Calculated properties

[HSE] MoCuO4-III (space group P-1): calculated smallest direct band-gap energy E_g,dir = 3.37 eV
[r2SCAN+rVV10] In2CdGeN4 (space group Pmn21): ρ = 6.87 g cm⁻³, energy relative to competing phases = -3 meV/atom, cohesive energy E_c = 3.89 eV atom⁻¹
[r2SCAN+rVV10] KHTeO3 (space group P21/c): cell volume per atom = 16.4 Å3/atom
[DD-r2SCANH with spin-orbit coupling] Al9Mg7Sr2BaCsN16 (space group P1): calculated band gap = 4.52 eV
[DD-r2SCANH with spin-orbit coupling] K3Cu3P2 (space group R-3m): DD-r²SCANH direct–fundamental gap difference E_g,dir − E_g = 0.08 eV
[r²SCAN] (110)-oriented OsZrTe surface (space group F-43m): WF = 3.72 eV
[HSE] Hf4La3RbSb2Te2O24 (space group P1): calculated smallest direct band-gap energy E_g,dir = 4.76 eV
[HSE] CdCu2O4 (space group I41/a): calculated smallest direct band-gap energy E_g,dir = 1.76 eV, calculated energy gap including spin-orbit interaction = 1.76 eV
[HSE] Hg3K2S4 (space group Pbcn): calculated band gap = 2.68 eV
[r²SCAN] TiNbIr2B5 (space group P-3m1), (10-12) surface: WF = 4.51 eV
[r2SCAN+rVV10] Sr4Cd2As2Se3 (space group P-3m1), (01-13) surface: IP = 3.92 eV
[r2SCAN+rVV10] Mo2O11As2 (space group P4/n): ΔH_f = -1.60 eV atom⁻¹
[r²SCAN] Ti2ReBe (space group P4/mmm), (102) surface: E_surf = 2.64 J m-2
[r2SCAN+rVV10] Zn2Mg5As2Te4 (space group P-3m1), neutral Te vacancy, Te-rich: energy of formation = 3.63 eV
[HSE] PdCs2S (space group Cmcm): calculated band gap = 1.40 eV
[r²SCAN] TaZr8NaC8Sb2 (space group R-3m): bulk modulus = 156 GPa
[r²SCAN] ternary skutterudite Rh2Ge3Se3: magnetization M = 0.00 Bohr magnetons per atom
[r²SCAN] (130)-oriented Ga10Zn4Mo5Mg surface (space group I4/m): E_surf = 1.81 J m-2
[r2SCAN+rVV10] alpha-GeSe (space group Pnma): shear modulus μ = 20 GPa, Young's modulus = 49 GPa
[r²SCAN] (104)-oriented TlAg3Mg4 surface (space group P4/mmm): WF = 3.97 eV
[r²SCAN] (103)-oriented Cu2BaSi2 surface (space group I4/mmm): WF = 2.57 eV
[the study of doping limits (r2SCAN, against HSE06's band edges)] Sn2PbO6 (space group P42/mnm): VBM-referenced Fermi energy at the hole-doping limit = 0.50 eV, n-type pinning energy below the CBM = -2.13 eV
[r2SCANh] AlCdCuS3 (space group Cm): calculated band gap = 1.81 eV
[r²SCAN] La2AsF2 (space group P-3m1): ΔH_f = -3.09 eV atom⁻¹